r2SCAN + T-matrix and Boltzmann transport gives interstitial Na (Na_i) in 4H-SiC (4H polytype, +1 charge state, defect concentration 1×10²⁰ cm⁻³, free-carrier scattering neglected, directionally averaged) (remark: this method missed its lab check on dopants that give free carriers; the defect's scattering is probably a little low) a phonon thermal conductivity k_ph at 300 K for a Casimir length of 20 nm of 25.1 W/(m·K), a phonon thermal conductivity k_ph at 300 K for a Casimir length of 100 nm of 60.0 W/(m·K) and a phonon thermal conductivity k_ph at 300 K for a Casimir length of 1000 nm of 141 W/(m·K).